With r²SCAN-D4/SMD//B3LYP-D4, we obtain for the aqueous cleavage of the Si-N bond of Si(NH2)3-NHSi(CH3)3 (a cluster model of SiCN) by HF2⁻ (3 further explicit waters, etchant at 1 mol/L, associative path) (remark: this method missed its lab check; probably overstates the barrier, as another protonated group would leave first; ωB97M-V's Si-N barriers are far below those from measured etch rates) an overall free-energy barrier ΔG‡ (25 °C, largest climb from the reactants or any earlier minimum) of 40.2 kJ mol⁻¹ and a decadic logarithm of the Eyring–Polanyi rate per bond in s⁻¹ at 25 °C with etchant at 1 mol dm⁻³ of 5.8.

With B3LYP-D4/C-PCM, we obtain for the aqueous cleavage of the Si-Si bond of SiH(OH)-SiH2 in the ring SiH(OH)(SiH2)4 (a cluster model of amorphous silicon) by HF (3 further explicit waters, etchant at 1 mol/L, associative path) (remark: this method missed its lab check) a Gibbs free energy at 25 °C of the upper point relative to the lower point (points taken from the ωB97M-V barrier) of 85.0 kJ mol⁻¹.

Calculations on a substitutional Pt impurity at the Al site in alpha-alumina (R-3c) (charge +1, no free-carrier scattering, 1e20 defects/cm³, averaged over directions) with PBEsol (partly with r²SCAN force constants) + T-matrix and Boltzmann transport (remark: the same calculation in r2SCAN missed its lab check on dopants that give free carriers; the defect's scattering is probably a little low) yield a κL (300 K, boundary MFP 20 nm) of 10.2 W/mK, a κL (300 K, boundary MFP 100 nm) of 14.8 W/mK and a κL (300 K, boundary MFP 1000 nm) of 20.1 W/mK.

Calculations on the initial uptake of (cyclopentadienyl)trimethoxohafnium with no inhibitor on bare Co(0001) vs. a-SiO2 (4.1 OH/nm²) (precursor at 10 Pa) with transition-state theory on optB88-vdW//r²SCAN+rVV10 (no better than guessing on published processes) (remark: r2SCAN+rVV10 missed its lab check on sticking probabilities; first steps on ideal surfaces, not a film's selectivity; one patch of a glass that a learned potential made; the slab has a lower form; this approach missed its lab check on selectivity; uptake on Co(0001) may be too high) yield a log10 of the Co(0001)/SiO2 uptake rate ratio at 150 °C of 0.0, a log10 of the Co(0001)/SiO2 uptake rate ratio at 250 °C of 0.0 and a log10 of the Co(0001)/SiO2 uptake rate ratio at 350 °C of 0.0.

Calculations on Cu segregated to the coincidence interface between Ru(0001) and TiN(001) (one solute atom per 1.01 nm², matched at 16:11 surface cells, rotated by 4.3°, TiN strained by 3.1% and -0.2%) with r2SCAN meta-GGA (remark: not checked against measurements; an idealized interface, with no sites tried inside the TiN; may not be fully relaxed) yield an E_seg,FS (solute, bulk Ru substitutional site to Ru fracture surface, negative if bound) of -0.94 eV.

With DD-r²SCAN, we obtain for a pair made of a substitutional W impurity at the In site and a vacant Zn site in IGZO (P2/m) (with its cations ordered, in its lowest form at each charge) (remark: not checked against measurements) a (+2/+1) defect level above the top of the valence band of 1.03 eV, a linear pressure coefficient of ε(+2/+1) − E_VBM of -24 meV/GPa and a pressure coefficient of the (+2/+1) transition level relative to the conduction band, as depth below the CBM of 47 meV/GPa.

Calculations on a pair made of a substitutional Sn dopant and C at an interstitial site in silicon (charge +1, spin 1/2, about Cs symmetry, nucleus: C with 3 Si at 1.78 to 1.83 Å, part of the defect and with the most spin) with HSE06 hybrid DFT (remark: sensitive to the k-mesh; rough, as it's sensitive to the k-mesh) yield a carbon-13 contact hyperfine coupling of 56.3 MHz and a ¹³C anisotropic hyperfine parameter b (A∥ = a + 2b) of 49.2 MHz.

Calculations on the reaction HI* + O* → OH* + I* on Si-terminated NiSi2(111) with harmonic transition-state theory on RPBE//rev-vdW-DF2 (remark: the path may rise further; only an estimate, as no saddle converged) yield a lg(kf/s⁻¹) at 200 °C, site-normalised, unit coverages of 10.7, a lg(kf/s⁻¹) at 300 °C, site-normalised, unit coverages of 11.0, a lg(kf/s⁻¹) at 400 °C, site-normalised, unit coverages of 11.2 and a log10 kb (s⁻¹ per site, unit coverages) at 300 °C of -5.6.

Calculations on gaseous TiHCl3 (name: trichlorohydridotitanium) with ωB97M-V//ωB97X-D3(BJ) yield an energy change on relaxation and rearrangement of the cation after vertical ionization of -3.05 eV and an energy of the optimised anion relative to the vertically formed anion of -0.52 eV.

Calculations on gaseous W(C2Me2)(CO)4 (name: (2-butyne)tetracarbonyltungsten) with ωB97M-V//ωB97X-D3(BJ) yield a C 2p contribution to the orbital occupied by the extra electron at the optimized anion geometry of 41 %, a W 5d contribution to the orbital occupied by the extra electron at the optimized anion geometry of 29 %, an O 2p contribution to the orbital occupied by the extra electron at the optimized anion geometry of 18 %, a C 2s contribution to the orbital occupied by the extra electron at the optimized anion geometry of 5 %, a fraction of the excess-electron orbital not spanned by the occupied free-atom shells at the anion equilibrium geometry of 5 % and a root-mean-square orbital radius r_rms of the excess electron (relaxed anion) of 2.3 Å.

With GGA-PBEsol, we obtain for wurtzite-type Al0.75Sc0.25N with lanthanum substituted on 8.33% of the cation sites ((0001) film at +1% biaxial strain, one quasi-random Al32Sc12La4N48 cell) (remark: not checked against measurements) a vL along c at constant D of 8.04 km/s.

With ωB97M-V/SMD//B3LYP-D4, we obtain for the Ga–P bond-breaking step in the wet etching of GaP (modeled by the Ga(OH)2(H2O)-PH2 cluster) by CH3COOH(aq) (3 further explicit waters, etchant at 1 mol/L, a path on which the metal first binds the new group) (remark: this method missed its lab check; the metal has fewer neighbors than in many solids, so may react far more easily than its film; the metal may hold too few waters; ωB97M-V's barriers on metals are below measured ones) an electronic part (gas phase) of the Gibbs activation barrier at 25 °C of 96.0 kJ mol⁻¹, an implicit-solvent correction to the activation free energy at 25 °C of -14.2 kJ mol⁻¹, a zero-point energy contribution to the Gibbs free energy of activation at 25 °C of -11.9 kJ mol⁻¹, a thermal enthalpy contribution to the Gibbs free energy of activation at 25 °C of -2.9 kJ mol⁻¹ and a -TΔS term in the Gibbs free energy barrier at 25 °C of 6.7 kJ mol⁻¹.

With PW6B95-D3(BJ)//ωB97X-D3(BJ), we obtain for the gas-phase ligand exchange SiHCl3 + Al(CH3)3 → SiHCl2CH3 + Al(CH3)2Cl (remark: not checked against measurements) an activation enthalpy at 298 K relative to the separated reactants on the singlet surface of 51.6 kJ mol⁻¹.

Calculations on the aqueous cleavage of the Si-Si bond of SiH3-SiH3 (a cluster model of silicon) by H3PO4 (3 further explicit waters, etchant at 1 mol/L, direct path with no adduct) with LC-ωPBE-D3(BJ)/SMD//B3LYP-D4 (remark: this method missed its lab check) yield a relative Gibbs energy of the pre-reactive complex (25 °C, separated reactants as zero) of 32.1 kJ mol⁻¹, a relative free energy of the TS (Si-O formation, Si-Si cleavage and 2 H transfers, separated reactants = 0, 25 °C) of 143.1 kJ mol⁻¹ and a G(product complex) − G(separated reactants) at 25 °C of -41.6 kJ mol⁻¹.

Calculations on the reaction SiHCH3* → CH3* + SiH* on Cu(111) with rev-vdW-DF2 (remark: not checked against measurements) yield an energy change of the surface reaction, each species adsorbed on its own of 0.86 eV.

Calculations on the gas-phase reaction Pt(CH2CHCH2)2 → Pt + CH2CHCH2CH2CHCH2 with RPBE//PBE0-D3(BJ) (remark: not checked against measurements; spin-orbit coupling is treated only roughly; a ground state's spin is unsure) yield a reaction enthalpy at 298 K of 326.5 kJ mol⁻¹.

Calculations on the electron-induced dipolar dissociation of gaseous AlFI into I⁻ and AlF⁺ with B2GP-PLYP-D3(BJ)//ωB97X-D3(BJ) (remark: not checked against measurements) yield a 0 K thermochemical limit for the reaction of 8.16 eV.

Calculations on an O atom (neighbours Zn at 1.90 Å (which has 3 O), Zn at 1.94 Å (4 O), Zn at 2.00 Å (4 O), In at 2.26 Å (5 O); 2.7 Å from the defect) at an O vacancy holding two H (charge +1; as two H on metals; the missing O was bonded to 4 Zn; nearest metals Zn at 1.8 Å, Zn at 1.9 Å, Zn at 2.3 Å, Zn at 2.4 Å and Zn at 3.1 Å) in amorphous In-Zn mixed oxide with a molar In-to-Zn ratio of 1:5 with HSE06 on r²SCAN geometries (remark: a learned potential made the glass; the structure isn't a minimum in HSE06; this form is never the stable one in HSE06) yield a contact hyperfine parameter for O-17 of -8.4 MHz, a ¹⁷O hyperfine tensor eigenvalue closest to zero of 5.3 MHz, an intermediate-magnitude principal component of the oxygen-17 hyperfine interaction of 5.4 MHz and a largest-magnitude principal component of the oxygen-17 hyperfine interaction of -35.9 MHz.

Calculations on ClF adsorbed on α-cristobalite SiO2(101) with 4.9 single silanols per nm² (coverage 0.61 per nm², intact) with rev-vdW-DF2//r²SCAN+rVV10 (remark: the same calculation in r2SCAN+rVV10 missed its lab check) yield an adsorption energy (negative if bound) of -0.52 eV.

With r²SCAN+rVV10, we obtain for O3 adsorbed on bare anatase TiO2(101) (coverage 0.86 per nm², intact) an adsorption energy (negative if bound) of -0.60 eV.

With ωB97X-D3(BJ), we obtain for gaseous Zn(allyl)2⁻ (doublet, rearranged, anion of: bis(allyl)zinc) a zero-point vibrational energy of 3.728 eV.

Calculations on an O atom (neighbours In at 2.10 Å (which has 5 O), In at 2.25 Å (6 O), In at 2.25 Å (6 O), In at 2.30 Å (6 O)) in In2O3 in the amorphous state (defect-free, quenched sample 1, 1 eV broadening, energy scale calibrated to ZnO's measured peak) with r²SCAN with a full core hole (remark: such values missed their lab check; a learned potential made the glass) yield an O K-edge XANES onset energy at σ = 0.25 Mb of 531.60 eV, a center of mass of the O K-edge XAS spectrum between 528 and 548 eV of 537.80 eV, an O K-edge XANES peak energy (peak 1 of 2) of 533.5 eV and an O K-edge absorption peak energy (2nd of 2 peaks) of 536.9 eV.

Calculations on the aqueous oxidation of the Si-Si bond of SiH2(OH)-Si(GeH3)3 (a cluster model of SiGe) by HO2⁻ (3 further explicit waters, etchant at 1 mol/L, multistep oxidation) with LC-ωPBE-D3(BJ)/SMD//B3LYP-D4 (remark: this method missed its lab check) yield an overall free-energy barrier ΔG‡ (25 °C, largest climb from the reactants or any earlier minimum) of 45.1 kJ mol⁻¹ and a decadic logarithm of the Eyring–Polanyi rate per bond in s⁻¹ at 25 °C with etchant at 1 mol dm⁻³ of 4.9.

With PBEsol ΔSCF on r²SCAN+rVV10 geometries, we obtain for a surface Al atom (bonded to 6 Ni and 2 Al, and to O of the adsorbate; 0.2 Å above the adsorbate-free surface's top heavy atom) beside intact adsorbed EtCOOH on clean (110)-oriented NiAl surface (coverage 1.08 per nm²) (remark: its lab check passed, but had no case like this; its calibration, in a metal, may not carry over) an Al 2p3/2 core-electron binding energy (CEBE) from EF on a scale anchored to one measured line of 72.94 eV.